{"compound": "gaseous MnCl(CO)5", "system": "name: pentacarbonylchloromanganese", "method": "ωB97M-V//ωB97X-D3(BJ)", "remark": "not checked against measurements", "adiabatic electron affinity [eV]": 1.19, "anion vertical detachment energy [eV]": 2.14}
{"compound": "amorphous In-Ga-Zn oxide (In:Ga:Zn = 1:4:1)", "system": "O atom (bonded to 1 In, 1 Ga and 1 Zn; 3.07 Å from the defect) at an O vacancy holding one H (charge +1; as H on metal; the missing O was bonded to 3 Ga; nearest metals Ga at 1.8 Å, Ga at 2.0 Å, Ga at 2.1 Å, Ga at 2.8 Å and Ga at 3.4 Å)", "method": "LAK on r2SCAN geometries", "remark": "such values missed their lab check; a learned potential made the glass", "quadrupole coupling C_Q of ¹⁷O [MHz]": 4.78}
{"compound": "Mn(MeCp)(CO)3 adsorbed on hydroxylated α-Al2O3(0001), with 15.3 bridging OH per nm²", "system": "adsorbed without dissociation, 0.73/nm²", "method": "rev-vdW-DF2//r2SCAN+rVV10", "remark": "not checked against measurements", "adsorption energy (negative if bound) [eV]": -0.75}
{"compound": "HfO2 (polar orthorhombic, No. 29) doped with Y and Ta on 6.25% and 6.25% of the cation sites respectively", "system": "Hf28Y2Ta2O64 SQS (one configuration), (001) film, in-plane strain -2% biaxial, single domain, long axis labelled 1, polarization axis labelled 3 with its sense taken from the fluorite parent", "method": "DFT (r2SCAN)", "remark": "not checked against measurements", "piezoelectric constant e33 [C/m²]": -0.67, "piezoelectric constant e31 [C/m²]": -1.05, "piezoelectric constant e32 [C/m²]": -1.43, "piezoelectric constant e15 [C/m²]": -0.05, "piezoelectric constant e24 [C/m²]": 0.82}
{"compound": "the reaction Ni(tmeda)* → Ni* + tmeda* on Ni-terminated δ-Ni2Si(100) (axes b < a < c)", "system": "tmeda: tetramethylethylenediamine", "method": "r2SCAN+rVV10//rev-vdW-DF2", "remark": "the same calculation in rev-vdW-DF2 missed its lab check", "activation barrier from the adsorbed reactant [eV]": 1.01}
{"compound": "hydrogen-covered (0001) face of 4H-SiC with bilayer-high surface steps", "system": "reaction H* + H* → H2(g) (recombinative desorption) at two neighbouring atoms of a step's edge (C-H and C-H), 2.62 nm² simulation cell", "method": "rev-vdW-DF2//r2SCAN+rVV10", "remark": "not checked against measurements", "reaction energy (to the separated products) [eV]": 4.21}
{"compound": "clean Si(001)-2×1", "system": "reaction GeH3SiH3(g) → GeH3* + SiH3* (dissociative adsorption; the two halves go to opposite ends of two neighbouring dimers) at whichever two nearby dimer atoms give the lowest path (bare Si and bare Si), 2.36 nm² cell", "method": "HSE06-D3(BJ)//r2SCAN+rVV10", "remark": "r2SCAN+rVV10 missed its lab check on barriers; other bonds change too", "activation barrier (from the adsorbed state) [eV]": 0.56, "transition-state energy (relative to the separated reactants) [eV]": -0.35, "reverse barrier [eV]": 3.17, "overall barrier (largest rise from any state to a later one) [eV]": 0.56}
{"compound": "reaction NbH3Cp2(g) + Si2Cl6(g) + 5/2 H2(g) → NbSi2(s) + 2 CpH(g) + 6 HCl(g)", "method": "CCSD(T) with measured sublimation enthalpies and rev-vdW-DF2's formation energy of the solid", "reaction enthalpy at 298 K [eV]": 3.57}
{"compound": "amorphous oxide with a metal composition of In:Ga:Zn = 1:1:4", "system": "O atom (bonded to 2 In and 2 Zn; 3.51 Å from the defect) at an O vacancy (charge +2; the missing O was bonded to 2 In and 2 Zn; nearest metals Zn at 2.4 Å, In at 2.4 Å, In at 2.4 Å, Zn at 2.9 Å and Zn at 3.4 Å)", "method": "DFT (r2SCAN)", "remark": "such values missed their lab check; a learned potential made the glass", "quadrupole coupling C_Q of ¹⁷O [MHz]": 2.24, "field-gradient asymmetry η": 0.61}
{"compound": "tetragonal Ge1 Li1", "space_group": "#141", "system": "r²SCAN geometry", "method": "hybrid DFT (HSE06)", "ballistic conductance per area (across the (001) plane) [×10¹⁵ S/m²]": 0.346, "ballistic conductance per area (across the (100) plane) [×10¹⁵ S/m²]": 0.411, "ballistic conductance per area (across the (110) plane) [×10¹⁵ S/m²]": 0.425, "ballistic conductance per area (across the (101) plane) [×10¹⁵ S/m²]": 0.410, "ballistic conductance per area (across the (111) plane) [×10¹⁵ S/m²]": 0.424}
{"compound": "reduced-density amorphous SiO2", "system": "one Ne atom, energetically preferred site in one glass model, centered 2.91 Å from the nearest atom of the unperturbed network, closest approach Ne–O at 2.93 Å, guest at rest", "method": "r2SCAN+rVV10", "remark": "the glass is a bond-switching model", "harmonic wavenumber of the guest with the glass held still (highest mode) [cm-1]": 100, "harmonic wavenumber of the guest with the glass held still (2nd highest mode) [cm-1]": 60, "harmonic wavenumber of the guest with the glass held still (3rd highest mode) [cm-1]": 40}
{"compound": "CH2CCH2(ads) → CH2CCH(ads) + H(ads) on Si-terminated RhSi(011) (MnP type, axes b < a < c)", "method": "rev-vdW-DF2", "remark": "not checked against measurements", "reaction energy (each species adsorbed separately) [eV]": 0.39}
{"compound": "gas-phase dissociative ionization e⁻ + tBu-amd → (CH3)3CNCNC(CH3)3 + CH3⁺ + 2 e⁻", "system": "parent molecule: the neutral radical of the N,N'-di-tert-butylacetamidinato ligand", "method": "B2GP-PLYP-D3(BJ)//ωB97X-D3(BJ)", "remark": "not checked against measurements", "thermochemical threshold energy at 0 K [eV]": 10.13}
{"compound": "S at the Σ17 (530)[001] symmetric tilt grain boundary in bcc Mo", "system": "substituting for Mo 0.6 Å from the boundary plane, one solute atom per 0.87 nm²", "method": "DFT (r2SCAN)", "remark": "this method missed its lab check", "segregation energy from a substitutional site in bulk Mo (negative if bound) [eV]": -2.01}
{"compound": "otherwise H-covered Si(001)-2×1 with unrebonded SB steps", "system": "reaction Cl* + H* → HCl(g) (recombinative desorption) at two neighbouring atoms of a step's edge (Ge-Cl and Ge-H), 4.73 nm² cell", "method": "r2SCAN+rVV10", "remark": "this method missed its lab check on barriers; a spin crossing wasn't calculated; a state with two lone dangling bonds may have a lower, spin-polarized form; its electronic state is in doubt; the saddle may be that of another motion", "overall barrier (largest rise from any state to a later one, desorption included) [eV]": 2.40}
{"compound": "amorphous Ga-Zn oxide (Ga:Zn = 1:2)", "system": "O atom (bonded to 1 Ga and 3 Zn; 3.16 Å from the defect) at interstitial H (charge +1; as a hydroxyl; nearest metals Zn at 2.5 Å, Zn at 2.5 Å, Zn at 2.5 Å, Zn at 2.9 Å and Ga at 2.9 Å)", "method": "DFT (r2SCAN)", "remark": "such values missed their lab check; a learned potential made the glass", "quadrupole coupling C_Q of ¹⁷O [MHz]": 2.16, "field-gradient asymmetry η": 0.82}
{"compound": "the reaction cyclo[CCCHCHCH]* → CCHCHCHC* on Si-terminated TaSi2(10-12)", "method": "rev-vdW-DF2", "remark": "not checked against measurements; the surface itself rearranges", "reaction energy (each species adsorbed separately) [eV]": -0.02}
{"compound": "the gas-phase dissociative ionization e⁻ + C2H5I → CH2ICH2 + H⁺ + 2 e⁻", "system": "parent molecule: iodoethane", "method": "PBE0-D3(BJ)//ωB97X-D3(BJ)", "thermochemical threshold energy at 0 K [eV]": 17.55}
{"compound": "wurtzite GaN with 16.7% La on the cation sublattice", "system": "(0001) film, biaxial strain ε = -3%, one quasi-random cation arrangement in a Ga40La8N48 cell", "method": "DFT (r2SCAN)", "remark": "the same calculation in r2SCAN+rVV10 missed its lab check", "optical permittivity perpendicular to c": 6.04, "optical permittivity along c": 6.38}
{"compound": "ZnO (P63mc) at a doping level of 2.6×10²¹ cm⁻³ (6.25% substitution of Zn by Y)", "system": "periodically doped with neutral impurities, r2SCAN cell parameters from before doping, excluding SOC", "method": "DFT (r2SCAN)", "remark": "the same calculation in HSE06 missed its lab check", "Fermi level above the valence band edge [eV]": 2.965, "rise of the absorption edge [eV]": 1.962, "optical effective mass of the electrons [m_e]": 0.583, "unscreened plasma energy [eV]": 2.50}
{"compound": "clean Cu(100)", "system": "ordered monolayer of the phosphonic acid C10H6F17O3P (R-PO(OH)2 → RPO3* + H2, R = 1H,1H,2H,2H-perfluorodecyl), molecular coverage 2.63 nm⁻², 1 per periodic cell", "method": "optB88-vdW on rev-vdW-DF2 geometries", "remark": "not checked against measurements", "reaction energy per molecule (from the uncoated surface and the gas, negative if favourable) [eV]": -2.50}
{"compound": "loss of one H atom from adsorbed CH2CHC to the Ir(211) surface, leaving CHCHC* and H*", "method": "rev-vdW-DF2", "C-H distance in the transition state (breaking bond) [Å]": 1.44, "magnitude of the transition state's imaginary frequency (rigid slab) [cm-1]": 701, "net Bader charge on the adsorbate in the transition state [e]": -0.45, "zero-point correction to the forward barrier [eV]": -0.12}
{"compound": "amorphous-phase InGaZnO4", "system": "O atom (bonded to 1 In and 2 Zn; 2.53 Å from the defect) at interstitial H (charge -1; as a hydroxyl; nearest metals Zn at 2.4 Å, Ga at 2.6 Å, In at 2.6 Å, In at 2.9 Å and Zn at 3.2 Å)", "method": "DFT (r2SCAN)", "remark": "such values missed their lab check; a learned potential made the glass; it may ionize in a larger cell; metals trap two of the electrons, and in HSE06 such forms are almost never as stable as charge +1; includes a lasting rearrangement of the glass", "quadrupole coupling C_Q of ¹⁷O [MHz]": 5.49, "field-gradient asymmetry η": 0.30}
{"compound": "isolated neutral V–Rb atom pair", "system": "lowest-energy spin-unrestricted solution found", "method": "scalar-relativistic r2SCAN", "net number of unpaired spins (1.2 Å apart)": 4, "net number of unpaired spins (1.3 Å apart)": 4, "net number of unpaired spins (1.4 Å apart)": 4, "net number of unpaired spins (1.5 Å apart)": 4, "net number of unpaired spins (1.6 Å apart)": 4, "net number of unpaired spins (1.8 Å apart)": 4}